DFT results

1. tetragonal Bi2LaLi (P4/nmm, no. 129), +0.75% [110] uniaxial strain: r²SCAN (remark: doubtful) DOS near EF (about ±0.2 eV) 0.227 states/eV per atom, E_strained − E_unstrained 0.533 meV atom⁻¹
2. trigonal PtS2Se2Ti (P3m1, no. 156): PBE+D3(BJ) DOS near EF (about ±0.2 eV) 0.351 states/eV per atom
3. hexagonal AlC2Nb (P-6m2, no. 187): GGA-PBEsol DOS near EF (about ±0.2 eV) 0.308 states/eV per atom, mean magnitude of the group velocity on the Fermi surface 4.057 10⁵ m/s, isotropically averaged Drude plasma energy 3.446 eV, in-plane Drude plasma frequency 2.955 eV, ωp ∥ c 4.261 eV, product of resistivity and electron mean free path, averaged over directions 18.11 10⁻¹⁶ Ω m²
4. cubic Rh2Y (Fd-3m, no. 227), under biaxial strain of -1.5% in the (001) plane: rev-vdW-DF2 (remark: doubtful: the k-mesh, or the interpolation on it, may be too coarse) DOS near EF (about ±0.2 eV) 0.542 states/eV per atom
5. tetragonal AlCoCu (I4mm, no. 107): GGA-PBEsol (remark: doubtful) DOS near EF (about ±0.2 eV) 0.459 states/eV per atom
6. trigonal Al6CoRu3 (P3m1, no. 156), uniaxial [1-100] strain of +1%, laterally clamped: GGA-PBEsol DOS near EF (about ±0.2 eV) 0.513 states/eV per atom, E_strained − E_unstrained 1.053 meV atom⁻¹, applied uniaxial stress (σ > 0 for tension) 2.368 GPa
7. TiCuBi (P63/mmc): LDA DOS near EF (about ±0.2 eV) 1.245 states/eV per atom, electron spin polarization in an energy window around EF 1.89 %, maximum site-projected spin moment 0.366 μB
8. Fe2SeTe (P-6m2), +1.5% uniaxial strain along [1-100]: GGA-PBEsol DOS near EF (about ±0.2 eV) 0.991 states/eV per atom, electron spin polarization in an energy window around EF -26.69 %, maximum site-projected spin moment 1.713 μB, E_strained − E_unstrained 1.148 meV atom⁻¹, applied uniaxial stress (σ > 0 for tension) 1.607 GPa
9. cubic OSb (Pm-3m, no. 221): r2SCAN+rVV10 (remark: doubtful) DOS near EF (about ±0.2 eV) 0.210 states/eV per atom
10. orthorhombic GaMn2Si (Pmn2_1, no. 31), spin-paired calculation: GGA-PBE DOS near EF (about ±0.2 eV) 1.443 states/eV per atom, energy difference ΔE with respect to the ferromagnetically initialised state 114.9 meV per Mn atom
11. NbCo2Ge (Fm-3m), at 8 GPa: LDA DOS near EF (about ±0.2 eV) 1.195 states/eV per atom, mean magnitude of the group velocity on the Fermi surface 1.733 10⁵ m/s, electron spin polarization in an energy window around EF -50.67 %, maximum site-projected spin moment 0.619 μB
12. beta-In2Se3 (R-3m): LDA (remark: doubtful) DOS near EF (about ±0.2 eV) 0.126 states/eV per atom
13. tetragonal Co2HfSi2 (I4/mmm, no. 139), under biaxial strain of +0.8% in the (001) plane: GGA-PBE DOS near EF (about ±0.2 eV) 0.569 states/eV per atom, E_strained − E_unstrained 1.885 meV atom⁻¹, ⟨σ∥⟩ (tension positive) 2.490 GPa
14. rhombohedral GeSi3Sn4 (R3m, no. 160), +1% biaxial strain parallel to (0001), zero out-of-plane strain: GGA-PBEsol DOS near EF (about ±0.2 eV) 0.184 states/eV per atom, E_strained − E_unstrained 1.792 meV atom⁻¹, ⟨σ∥⟩ (tension positive) 1.078 GPa
15. hexagonal B2Ti: GGA-PBE DOS near EF (about ±0.2 eV) 0.130 states/eV per atom, isotropically averaged Drude plasma energy 3.601 eV, in-plane Drude plasma frequency 3.699 eV, ωp ∥ c 3.396 eV, product of resistivity and electron mean free path, averaged over directions 22.68 10⁻¹⁶ Ω m², in-plane ρ0 × λ (⊥ c) 20.87 10⁻¹⁶ Ω m²
16. hcp Pt (P63/mmc): GGA-PBEsol DOS near EF (about ±0.2 eV) 1.952 states/eV per atom, mean magnitude of the group velocity on the Fermi surface 3.655 10⁵ m/s
17. cubic Co5Ti3 (Im-3m, no. 229): GGA-PBEsol DOS near EF (about ±0.2 eV) 1.480 states/eV per atom, electron spin polarization in an energy window around EF -57.67 %, maximum site-projected spin moment 0.929 μB
18. orthorhombic Al4CoCu2Pt (Cmmm, no. 65), under biaxial strain of +2% in the (100) plane: GGA-PBEsol DOS near EF (about ±0.2 eV) 0.366 states/eV per atom, electron spin polarization in an energy window around EF -10.01 %, maximum site-projected spin moment 0.392 μB, E_strained − E_unstrained 4.027 meV atom⁻¹, ⟨σ∥⟩ (tension positive) 2.781 GPa
19. CdI2-type Te2V: GGA-PBEsol DOS near EF (about ±0.2 eV) 0.737 states/eV per atom, mean magnitude of the group velocity on the Fermi surface 3.164 10⁵ m/s, electron spin polarization in an energy window around EF -0.53 %, maximum site-projected spin moment 0.556 μB
20. tetragonal PPbSbZn2 (P4mm, no. 99), under 4 GPa pressure: revTPSS DOS near EF (about ±0.2 eV) 0.403 states/eV per atom
21. tetragonal NiRh5Ti4 (P4/mmm, no. 123): GGA-PBE DOS near EF (about ±0.2 eV) 1.011 states/eV per atom, electron spin polarization in an energy window around EF -9.75 %
22. ZrGeH3 (Cmcm): GGA-PBEsol DOS near EF (about ±0.2 eV) 0.150 states/eV per atom
23. orthorhombic Nb3Si4Ta3 (Amm2, no. 38), under biaxial strain of -0.8% in the (001) plane: GGA-PBEsol DOS near EF (about ±0.2 eV) 0.633 states/eV per atom
24. tetragonal InSb (I-4m2, no. 119), at the lattice parameters of GaSb: r2SCAN+D3(BJ) DOS near EF (about ±0.2 eV) 0.321 states/eV per atom, mean magnitude of the group velocity on the Fermi surface 13.72 10⁵ m/s